Crystal, Space group, Case, Functional, Remark, Result
"Cl-covered pseudomorphic Si0.75Ge0.25(001)-2×1 with the in-plane lattice of Si, film strain −1.0%", -, "reaction H(g) + Cl* → HCl(g) (abstraction by a radical) at a surface Si atom, lateral cell area of 2.36 nm²", HSE06-D3(BJ)//r2SCAN+rVV10 with a ωB97M-V cluster correction, not checked against measurements; one random arrangement of the alloy, "adsorption energy before reaction (negative if bound) 0.01 eV; E(separated products) − E(separated reactants) -0.28 eV; product-complex energy relative to the separated reactants (products adsorbed, not yet desorbed) -0.56 eV; E_des (product) 0.28 eV"
gas-phase dissociative electron attachment e⁻ + ZnMe(hmds) → ZnMe + hmds⁻, -, hmds: bis(trimethylsilyl)amido, ωB97M-V//ωB97X-D3(BJ), not checked against measurements, 0 K thermochemical threshold energy 1.47 eV
dissociation of adsorbed CH3NCH2 into CH2NCH2* and H* on Si-terminated NiSi2(111), -, -, harmonic transition-state theory on rev-vdW-DF2, this method missed its lab check on barriers, "log10 of the forward rate constant in s⁻¹ at 200 °C 5.2; log10 of the forward rate constant in s⁻¹ at 300 °C 6.4; log10 of the forward rate constant in s⁻¹ at 400 °C 7.3; log10 of the reverse rate coefficient in s⁻¹ per surface site at 300 °C, for unit coverages of the reacting species 8.1; common logarithm of the reaction probability per molecule striking the surface from the gas at 300 °C -0.2"
rutile phase of TiO2, -, "(101) thin film, in-plane strain 25% of that for lattice matching to IrO2, film space group P21/c", r2SCAN+rVV10, not checked against measurements, elastic strain energy relative to the stress-free state 0.6 meV per formula unit; mean in-plane stress (positive for tension) -0.8 GPa; εin-plane imposed through the basal lattice constant (tensile strain positive) -0.60 %; imposed in-plane lattice strain via the c-axis length (+ = tensile) 1.78 %
Al3Sc, "Pm-3m, cubic", "N bound to the Sc vacancy, N adjacent to 4 Al and 1 Sc", r2SCAN meta-GGA, not checked against measurements, "binding energy of interstitial nitrogen to the vacancy excluding ZPE (positive for attraction) 0.28 eV; binding energy Eb between the vacancy and the N interstitial (zero-point vibrations included, positive if binding is favourable) 0.27 eV"
gaseous SnH3, -, name: tin trihydride, ωB97X-D3(BJ), -, Hirshfeld charge of the tin atom 0.26 e; q_Hirshfeld per H atom -0.09 e; Hirshfeld atomic spin population of tin 0.83; spin population (Hirshfeld) of each hydrogen atom 0.06
InGaZnO4 in the amorphous state, -, "O atom (bonded to 1 In, 1 Ga and 2 Zn at 1.89 to 2.15 Å), defect-free, melt-quenched sample 6", LAK on r2SCAN geometries, such values missed their lab check; a learned potential made the glass, ¹⁷O quadrupole coupling C_Q (eQV_zz/h) 3.40 MHz
MeC(NMe)2 adsorbed on the Co/Si-terminated CoSi(100) surface, -, "1.17 nm² cell, Me-amd: N,N'-dimethylacetamidinate", rev-vdW-DF2, -, work function of the adsorbate-covered surface at 0.9 per nm² 3.71 eV; Bader net charge per adsorbed species (mean) at 0.9/nm² -0.65 e; work function of the adsorbate-covered surface at 1.7 per nm² 3.08 eV; Bader net charge per adsorbed species (mean) at 1.7/nm² -0.69 e; work function of the adsorbate-covered surface at 2.6 per nm² 2.69 eV; Bader net charge per adsorbed species (mean) at 2.6/nm² -0.72 e